Simulation summary

## amorphous In-Ga oxide (In:Ga = 1:5), O atom (neighbours Ga at 1.89 Å (which has 5 O), Ga at 1.91 Å (4 O), In at 2.20 Å (5 O); 2.2 Å from the defect) at an O vacancy holding one H (charge +1; as H on metal; the missing O was bonded to 3 Ga; nearest metals Ga at 1.9 Å, Ga at 2.1 Å, Ga at 2.4 Å, Ga at 3.4 Å and Ga at 3.6 Å)
HSE06 ΔSCF on r2SCAN geometries results
remark: not checked against measurements; a learned potential made the glass; includes a lasting rearrangement of the glass; without the cell's charged background, about 0.2 eV higher per unit of positive charge
core-level O 1s binding-energy shift (relative to its element's mean in the defect-free film): 0.22 eV

## amorphous InGaZnO4 capped with amorphous Al2O3, O atom (bonded to 2 Al at 1.70 to 1.77 Å with an angle of 133°; 2.2 Å from the defect's centre; 2.2 Å into the amorphous Al2O3 from the interface) at an O vacancy (charge 0; 0.4 Å into the amorphous Al2O3 from the interface) in a stack
r2SCAN ΔSCF on HSE06 geometries results
remark: atoms' shifts narrowly missed their lab check; one small model of the interface; includes a wider rearrangement of the stack; not converged with the cell's size
core-level O 1s binding-energy shift (relative to the mean line inside the amorphous Al2O3 without the defect): -0.99 eV

## alpha-Al2O3 (space group R-3c), Hf on Al's site next to Si on Al's site, charge 0, atom: O with 1 Si at 1.72 Å and 3 Al at 1.89 to 2.13 Å, 1.7 Å from the defect
PBEsol ΔSCF on r2SCAN geometries results
remark: such values missed their lab check
core-level O 1s binding-energy shift (relative to the perfect crystal): 0.53 eV

## a-ZrO2 between two TiN(001) contacts (5.2 extra O/nm²), O atom (bonded to 3 Zr at 2.00 to 2.25 Å; 1.9 Å from the defect's centre; 5.3 Å into the amorphous ZrO2 from the electrode's outer plane) at an O vacancy (4.1 Å into the amorphous ZrO2 from the electrode's outer plane) in a stack
PBEsol ΔSCF on r2SCAN geometries results
remark: atoms' shifts narrowly missed their lab check; one small model of the interface; includes a wider rearrangement of the stack; atoms move off their sites; a lower structure may be missing; the shift's zero is unsure by a few tenths of an eV
core-level O 1s binding-energy shift (relative to the mean line 3 to 5.5 Å from the metal in the amorphous ZrO2 without the defect): -0.12 eV
initial-state part of the O 1s shift (relative to the mean line 3 to 5.5 Å from the metal in the amorphous ZrO2 without the defect): -0.07 eV
final-state (screening) part of the O 1s shift (relative to the mean line 3 to 5.5 Å from the metal in the amorphous ZrO2 without the defect): -0.05 eV

## SiO2 on (110)-oriented Si, O atom (bonded to 1 Si at 1.60 Å and 1 P at 1.61 Å with an angle of 146°; bonded to the added P; 2.9 Å into the amorphous SiO2 from the interface) at a Si dangling bond (backed by three O) with P in place of the Si (charge 0; 4.3 Å into the amorphous SiO2 from the interface) in a stack
r2SCAN ΔSCF on HSE06 geometries results
remark: atoms' shifts narrowly missed their lab check; one small model of the interface
core-level O 1s binding-energy shift (relative to the same atom without the defect): 0.00 eV

## amorphous 3:1:2 indium-gallium-zinc oxide, O atom (neighbours Ga at 1.85 Å (which has 4 O), Zn at 2.00 Å (3 O), In at 2.05 Å (5 O), Zn at 2.42 Å (6 O); 2.78 Å from the defect) at an O vacancy (charge 0; the missing O was bonded to 1 In and 2 Zn; nearest metals Zn at 1.7 Å, Zn at 1.8 Å, In at 1.8 Å, In at 3.2 Å and Ga at 3.5 Å)
HSE06 ΔSCF on r2SCAN geometries results
remark: not checked against measurements; a learned potential made the glass
core-level O 1s binding-energy shift (relative to its element's mean in the defect-free film): 0.38 eV

## a-Ga-Zn-O (cation ratio Ga:Zn = 5:1), O atom (of a hydroxyl; neighbours Ga at 1.89 Å (which has 4 O), Ga at 1.90 Å (4 O); H at 0.991 Å; 0.99 Å from the defect) at interstitial H (charge +1; as a hydroxyl; nearest metals Ga at 2.4 Å, Ga at 2.5 Å, Ga at 2.7 Å, Ga at 3.1 Å and Ga at 3.4 Å)
HSE06 ΔSCF on r2SCAN geometries results
remark: a learned potential made the glass; includes a lasting rearrangement of the glass; without the cell's charged background, about 0.2 eV higher per unit of positive charge
core-level O 1s binding-energy shift (relative to its element's mean in the defect-free film): 1.93 eV

## amorphous 1:4:1 indium-gallium-zinc oxide, O atom (neighbours Ga at 1.88 Å (which has 4 O), Zn at 1.95 Å (3 O), In at 2.16 Å (5 O); 2.08 Å from the defect) at an O vacancy holding one H (charge -1; as H on metal; the missing O was bonded to 1 In, 1 Ga and 1 Zn; nearest metals Ga at 1.7 Å, In at 2.0 Å, Zn at 2.2 Å, Ga at 3.2 Å and Ga at 3.7 Å)
HSE06 ΔSCF on r2SCAN geometries results
remark: not checked against measurements; a learned potential made the glass; metals trap two of the electrons, and in HSE06 such forms are almost never as stable as charge +1; without the cell's charged background, about 0.2 eV higher per unit of positive charge
core-level O 1s binding-energy shift (relative to its element's mean in the defect-free film): -0.74 eV

## anatase TiO2 (space group I41/amd), Al on Ti's site next to Y on Ti's site, charge 0, atom: O with 1 O at 1.50 Å, 1 Al at 1.90 Å, 1 Ti at 2.13 Å and 1 Y at 2.28 Å, 1.9 Å from the defect
HSE06 ΔSCF on r2SCAN geometries results
remark: such values missed their lab check
core-level O 1s binding-energy shift (relative to the perfect crystal): 2.94 eV

## amorphous SiO2 capped with amorphous Hf0.5Zr0.5O2, O atom (bonded to 3 Zr at 2.02 to 2.12 Å; 2.8 Å from the defect's centre; 5.6 Å into the amorphous Hf0.5Zr0.5O2 from the interface) at interstitial H (charge -1; 3.0 Å into the amorphous Hf0.5Zr0.5O2 from the interface) in a stack
r2SCAN ΔSCF on HSE06 geometries results
remark: atoms' shifts narrowly missed their lab check; one small model of the interface
core-level O 1s binding-energy shift (relative to the same atom without the defect): -0.17 eV

## GeO2 on (001)-oriented Ge, O atom (bonded to 2 Ge at 1.74 to 1.75 Å with an angle of 135°; 2.6 Å from the defect's centre; 2.8 Å into the amorphous GeO2 from the interface) at an O vacancy (charge 0; 2.6 Å into the amorphous GeO2 from the interface) in a stack
HSE06 ΔSCF results
remark: atoms' shifts narrowly missed their lab check; one small model of the interface
core-level O 1s binding-energy shift (relative to the same atom without the defect): 0.21 eV

## hydroxylated monoclinic HfO2(-111), with 2.3 terminal OH and 2.3 bridging OH per nm², O atom (in C5CrO5; bonded to C; O-C 1.15 Å) of the adsorbed product of the step Cr(CO)6 → Cr(CO)5* + CO, coverage 0.76 per nm²
PBEsol ΔSCF on r2SCAN+rVV10 geometries results
remark: not checked against measurements; the product may have lower forms; less sure, as electrons probably drifted into a level that the hole pulls down
core-level O 1s binding-energy shift (relative to O bonded to C in gaseous Cr(CO)6): -1.84 eV

## ZrO2/SiO2 on Si(001), added O atom (bonded to 3 Zr at 2.03 to 2.30 Å; 3.2 Å into the amorphous ZrO2 from the SiO2/ZrO2 interface nearest the channel's lower face) at interstitial O (charge -2; 3.2 Å into the amorphous ZrO2 from the SiO2/ZrO2 interface nearest the channel's lower face) in a stack
r2SCAN ΔSCF on HSE06 geometries results
remark: atoms' shifts narrowly missed their lab check; one small model of the interface; includes a wider rearrangement of the stack; includes this model's interface dipole
core-level O 1s binding-energy shift (relative to the mean line inside the amorphous SiO2 on the channel's upper face without the defect): -2.04 eV

## amorphous In-Zn oxide (In:Zn = 2:1), O atom (neighbours Zn at 1.98 Å (which has 4 O), In at 2.15 Å (5 O), In at 2.21 Å (6 O), In at 2.22 Å (5 O)), defect-free, quenched sample 8
HSE06 ΔSCF on r2SCAN geometries results
remark: not checked against measurements; a learned potential made the glass
core-level O 1s binding-energy shift (relative to its element's mean in the defect-free film): 0.01 eV

## a-In-Ga-O (cation ratio In:Ga = 2:1), O atom (neighbours Ga at 1.79 Å (which has 4 O), In at 2.04 Å (5 O), In at 2.27 Å (4 O); 3.27 Å from the defect) at an O vacancy (charge 0; the missing O was bonded to 2 In and 1 Ga; nearest metals In at 1.7 Å, In at 1.9 Å, Ga at 2.0 Å, In at 3.6 Å and In at 3.8 Å)
LAK ΔSCF on r2SCAN geometries results
remark: not checked against measurements; a learned potential made the glass
core-level O 1s binding-energy shift (relative to its element's mean in the defect-free film): -0.55 eV

## amorphous In-Ga-Zn oxide (In:Ga:Zn = 3:2:1), O atom (neighbours Ga at 1.88 Å (which has 5 O), Zn at 1.98 Å (4 O), In at 2.12 Å (6 O), Ga at 2.22 Å (5 O)), defect-free, quenched sample 4
LAK ΔSCF on r2SCAN geometries results
remark: not checked against measurements; a learned potential made the glass
core-level O 1s binding-energy shift (relative to its element's mean in the defect-free film): -0.03 eV

## amorphous 10:1:1 indium-gallium-zinc oxide, O atom (of those within 4 Å) whose 1s level changes most at an O vacancy (charge +2)
LAK ΔSCF on r2SCAN geometries results
remark: not checked against measurements; a learned potential made the glass; without the cell's charged background, about 0.2 eV higher per unit of positive charge; some sites aren't minima in HSE06; some sites include a lasting rearrangement of the glass
core-level O 1s binding-energy shift (relative to its element's mean in the defect-free film, mean over the 10 sites where it's bonded to 4 In): 0.29 eV

## amorphous SiO2 capped with amorphous Al2O3, O atom (bonded to 3 Al at 1.78 to 1.92 Å; 2.7 Å from the defect's centre; 0.5 Å into the amorphous Al2O3 from the interface) at interstitial O (charge -2; 0.4 Å into the amorphous SiO2 from the interface) in a stack
r2SCAN ΔSCF on HSE06 geometries results
remark: atoms' shifts narrowly missed their lab check; one small model of the interface; includes a wider rearrangement of the stack; atoms move off their sites; a lower structure may be missing
core-level O 1s binding-energy shift (relative to the same atom without the defect): -1.94 eV

## bare β-Si3N4(0001), O atom (bonded to H and C; donating an H bond to N) of intact adsorbed HCOOH, coverage 0.67 per nm²
HSE06 ΔSCF on r2SCAN+rVV10 geometries results
remark: not checked against measurements; the surface is metastable, as it has a lower form; at best metastable, as a reacted form is lower
core-level O 1s binding-energy shift (relative to O bonded to H and C in gaseous HCOOH): -2.79 eV

## monoclinic HfO2(001) sandwiched between Ti3AlC(001) electrodes, O atom (bonded to 2 Hf at 2.02 to 2.05 Å and 1 Y at 2.27 Å; bonded to the added Y; 4.8 Å into the monoclinic HfO2(001) from the electrode's outer plane) at Y on Hf's site (2.9 Å into the monoclinic HfO2(001) from the electrode's outer plane) in a stack
r2SCAN ΔSCF results
remark: atoms' shifts narrowly missed their lab check; one small model of the interface; the stack's own moments are left out
core-level O 1s binding-energy shift (relative to the same atom without the defect): -0.26 eV

## beta-Ga2O3 (space group C2/m), Ca on Ga's site next to F on O's site, charge 0, on the O site with 3 Ga at 1.84 to 1.94 Å and the Ga site with 6 O at 1.94 to 2.07 Å, atom: O with 2 Ga at 1.79 to 1.80 Å and 1 Ca at 2.15 Å, 2.1 Å from the defect
PBEsol ΔSCF on r2SCAN geometries results
remark: such values missed their lab check
core-level O 1s binding-energy shift (relative to the same site in the perfect crystal): -0.69 eV
core-level O 1s binding-energy shift (relative to the mean over O's sites in the perfect crystal): -0.58 eV

## a-In-Zn-O (cation ratio In:Zn = 1:2), O atom (neighbours Zn at 1.97 Å (which has 4 O), Zn at 2.06 Å (5 O), In at 2.17 Å (6 O), Zn at 2.41 Å (4 O); 2.59 Å from the defect) at an O vacancy with one H 2.6 Å away (charge -1; as H on metal; the missing O was bonded to 2 In and 1 Zn; the metals nearest to the vacant site are Zn at 1.7 Å, In at 1.7 Å, In at 1.9 Å, In at 3.2 Å and Zn at 3.7 Å)
r2SCAN ΔSCF results
remark: not checked against measurements; a learned potential made the glass; metals trap two of the electrons, and in HSE06 such forms are almost never as stable as charge +1; without the cell's charged background, about 0.2 eV higher per unit of positive charge
core-level O 1s binding-energy shift (relative to its element's mean in the defect-free film): -0.67 eV

## SiO2/4H-SiC stack with (0001) and (000-1) interfaces (model 4), added O atom (bonded to 3 Si at 1.78 to 1.85 Å; 1.5 Å into the 4H-SiC from the interface at the Si face (0001) of 4H-SiC) at a regular C-C bond with added O (charge +2; 0.9 Å into the 4H-SiC from the interface at the Si face (0001) of 4H-SiC) in a stack
PBEsol ΔSCF on HSE06 geometries results
remark: atoms' shifts narrowly missed their lab check; one small model of the interface; atoms move off their sites; the passivant doesn't stay bonded at the defect; a bond of the stack has broken; the named bond stays whole, and another breaks; includes this model's interface dipole
core-level O 1s binding-energy shift (relative to the mean line inside the amorphous SiO2 without the defect): 1.39 eV
initial-state part of the O 1s shift (relative to the mean line inside the amorphous SiO2 without the defect): 2.73 eV
final-state (screening) part of the O 1s shift (relative to the mean line inside the amorphous SiO2 without the defect): -1.34 eV

## amorphous 1:3:6 indium-gallium-zinc oxide, O atom (neighbours Ga at 1.80 Å (which has 4 O), Zn at 1.89 Å (4 O), Zn at 1.95 Å (4 O)), quenched structure 8, no defects
r2SCAN ΔSCF results
remark: not checked against measurements; a learned potential made the glass
core-level O 1s binding-energy shift (relative to its element's mean in the defect-free film): -0.33 eV